{"compound": "Bi2Cs3F9", "space_group": "P321, trigonal", "method": "r2SCAN shifted to the HSE06 gap with spin–orbit coupling", "absorption threshold for vertical transitions at α = 1 μm⁻¹ [eV]": 4.73, "calculated absorption onset energy minus bandgap [eV]": 0.04, "absorption threshold for vertical transitions at α = 10 μm⁻¹ [eV]": 5.25, "α at 589 nm (direct transitions only) [per μm]": 0.00, "ideal solar cell efficiency for a 0.5 μm thick absorber with direct absorption only [%]": 0.0}
{"compound": "Br8Mn3Rb2", "space_group": "R-3m, rhombohedral", "method": "r2SCAN+U+rVV10 shifted to the HSE06 gap", "absorption threshold for vertical transitions at α = 1 μm⁻¹ [eV]": 5.01, "calculated absorption onset energy minus bandgap [eV]": 0.80, "absorption threshold for vertical transitions at α = 10 μm⁻¹ [eV]": 5.67, "α at 589 nm (direct transitions only) [per μm]": 0.00, "ideal solar cell efficiency for a 0.5 μm thick absorber with direct absorption only [%]": 0.0}
{"compound": "AgBr2ILi2", "space_group": "Cmc2_1, orthorhombic", "method": "r2SCAN+rVV10 shifted to the HSE06 gap", "absorption threshold for vertical transitions at α = 1 μm⁻¹ [eV]": 4.31, "calculated absorption onset energy minus bandgap [eV]": 0.09, "absorption threshold for vertical transitions at α = 10 μm⁻¹ [eV]": 5.01, "α at 589 nm (direct transitions only) [per μm]": 0.00, "ideal solar cell efficiency for a 0.5 μm thick absorber with direct absorption only [%]": 0.0}
{"compound": "Rb2Pb2Ge2O7", "space_group": "P-3m1", "method": "r2SCAN shifted to the HSE06 gap", "absorption threshold for vertical transitions at α = 1 μm⁻¹ [eV]": 4.46, "calculated absorption onset energy minus bandgap [eV]": 0.18, "absorption threshold for vertical transitions at α = 10 μm⁻¹ [eV]": 4.60, "α at 589 nm (direct transitions only) [per μm]": 0.00, "ideal solar cell efficiency for a 0.5 μm thick absorber with direct absorption only [%]": 0.0}
{"compound": "C5H3BrOS", "space_group": "P2_1/c, monoclinic", "method": "r2SCAN+rVV10 shifted to the HSE06 gap", "absorption threshold for vertical transitions at α = 1 μm⁻¹ [eV]": 3.64, "calculated absorption onset energy minus bandgap [eV]": 0.18, "absorption threshold for vertical transitions at α = 10 μm⁻¹ [eV]": 3.67, "α at 589 nm (direct transitions only) [per μm]": 0.00, "ideal solar cell efficiency for a 0.5 μm thick absorber with direct absorption only [%]": 0.7}
{"compound": "BrCl4Li", "space_group": "P-1, triclinic", "method": "r2SCAN+rVV10 shifted to the HSE06 gap", "absorption threshold for vertical transitions at α = 1 μm⁻¹ [eV]": 3.27, "calculated absorption onset energy minus bandgap [eV]": 0.04, "absorption threshold for vertical transitions at α = 10 μm⁻¹ [eV]": 3.45, "α at 589 nm (direct transitions only) [per μm]": 0.00, "ideal solar cell efficiency for a 0.5 μm thick absorber with direct absorption only [%]": 2.4}
{"compound": "C7H20ClO2PSi2", "space_group": "P-1, triclinic", "method": "r2SCAN+rVV10 shifted to the HSE06 gap", "absorption threshold for vertical transitions at α = 1 μm⁻¹ [eV]": 7.21, "calculated absorption onset energy minus bandgap [eV]": 0.08, "absorption threshold for vertical transitions at α = 10 μm⁻¹ [eV]": 7.44, "α at 589 nm (direct transitions only) [per μm]": 0.00, "ideal solar cell efficiency for a 0.5 μm thick absorber with direct absorption only [%]": 0.0}
{"compound": "Li2O4PuRb2", "space_group": "C2/m, monoclinic", "method": "r2SCAN shifted to the HSE06 gap", "absorption threshold for vertical transitions at α = 1 μm⁻¹ [eV]": 3.65, "calculated absorption onset energy minus bandgap [eV]": 0.16, "absorption threshold for vertical transitions at α = 10 μm⁻¹ [eV]": 4.98, "α at 589 nm (direct transitions only) [per μm]": 0.00, "ideal solar cell efficiency for a 0.5 μm thick absorber with direct absorption only [%]": 0.4}
{"compound": "BaF2FeO4P", "space_group": "P2_1/c, monoclinic", "method": "r2SCAN+U shifted to the HSE06 gap", "absorption threshold for vertical transitions at α = 1 μm⁻¹ [eV]": 3.75, "calculated absorption onset energy minus bandgap [eV]": 0.08, "absorption threshold for vertical transitions at α = 10 μm⁻¹ [eV]": 4.13, "α at 589 nm (direct transitions only) [per μm]": 0.00, "ideal solar cell efficiency for a 0.5 μm thick absorber with direct absorption only [%]": 0.4}
{"compound": "Ba3Br8Pb", "space_group": "I4/mmm, tetragonal", "method": "r2SCAN shifted to the HSE06 gap with spin–orbit coupling", "absorption threshold for vertical transitions at α = 1 μm⁻¹ [eV]": 3.87, "calculated absorption onset energy minus bandgap [eV]": 0.01, "absorption threshold for vertical transitions at α = 10 μm⁻¹ [eV]": 4.00, "α at 589 nm (direct transitions only) [per μm]": 0.00, "ideal solar cell efficiency for a 0.5 μm thick absorber with direct absorption only [%]": 0.1}
{"compound": "Ba3NiO9Ta2", "space_group": "P-3m1, trigonal", "method": "r2SCAN+U shifted to the HSE06 gap", "absorption threshold for vertical transitions at α = 1 μm⁻¹ [eV]": 5.21, "calculated absorption onset energy minus bandgap [eV]": 0.27, "absorption threshold for vertical transitions at α = 10 μm⁻¹ [eV]": 5.45, "α at 589 nm (direct transitions only) [per μm]": 0.00, "ideal solar cell efficiency for a 0.5 μm thick absorber with direct absorption only [%]": 0.0}
{"compound": "BaBr6Na2Pb", "space_group": "R3, rhombohedral", "method": "r2SCAN+rVV10 shifted to the HSE06 gap", "absorption threshold for vertical transitions at α = 1 μm⁻¹ [eV]": 4.81, "calculated absorption onset energy minus bandgap [eV]": 0.12, "absorption threshold for vertical transitions at α = 10 μm⁻¹ [eV]": 4.97, "α at 589 nm (direct transitions only) [per μm]": 0.00, "ideal solar cell efficiency for a 0.5 μm thick absorber with direct absorption only [%]": 0.0}
{"compound": "LiSr2AtO6", "space_group": "C2/m", "method": "r2SCAN shifted to the HSE06 gap", "absorption threshold for vertical transitions at α = 1 μm⁻¹ [eV]": 3.21, "calculated absorption onset energy minus bandgap [eV]": 0.41, "absorption threshold for vertical transitions at α = 10 μm⁻¹ [eV]": 3.61, "α at 589 nm (direct transitions only) [per μm]": 0.00, "ideal solar cell efficiency for a 0.5 μm thick absorber with direct absorption only [%]": 2.5}
{"compound": "NaI·2H2O", "space_group": "P-1, triclinic", "method": "r2SCAN+rVV10 shifted to the HSE06 gap", "absorption threshold for vertical transitions at α = 1 μm⁻¹ [eV]": 5.02, "calculated absorption onset energy minus bandgap [eV]": 0.08, "absorption threshold for vertical transitions at α = 10 μm⁻¹ [eV]": 5.77, "α at 589 nm (direct transitions only) [per μm]": 0.00, "ideal solar cell efficiency for a 0.5 μm thick absorber with direct absorption only [%]": 0.0}
{"compound": "K3Ca2RuO6", "space_group": "C2/m", "method": "r2SCAN shifted to the HSE06 gap", "absorption threshold for vertical transitions at α = 1 μm⁻¹ [eV]": 3.18, "calculated absorption onset energy minus bandgap [eV]": 0.09, "absorption threshold for vertical transitions at α = 10 μm⁻¹ [eV]": 3.26, "α at 589 nm (direct transitions only) [per μm]": 0.00, "ideal solar cell efficiency for a 0.5 μm thick absorber with direct absorption only [%]": 1.9}
{"compound": "C6H12PN3S", "space_group": "R3m, rhombohedral", "method": "r2SCAN+rVV10 shifted to the HSE06 gap", "absorption threshold for vertical transitions at α = 1 μm⁻¹ [eV]": 5.74, "calculated absorption onset energy minus bandgap [eV]": 0.22, "absorption threshold for vertical transitions at α = 10 μm⁻¹ [eV]": 5.87, "α at 589 nm (direct transitions only) [per μm]": 0.00, "ideal solar cell efficiency for a 0.5 μm thick absorber with direct absorption only [%]": 0.0}